Simulation summary

- Si3N4, thin (0001)-oriented layer, around 7 angstroms thick, outermost nitrogen swapped out for phosphorus: HSE06@PBE calculated E_gap 2.78 eV
- L12 MnPt3, (111) face, 4.4 Å thick film: DFT-PBE electronic density of states near the Fermi level (within about 0.2 eV) 1.111 states/eV per atom, spin polarization near EF 5.48 %, maximum local spin moment 3.888 Bohr magnetons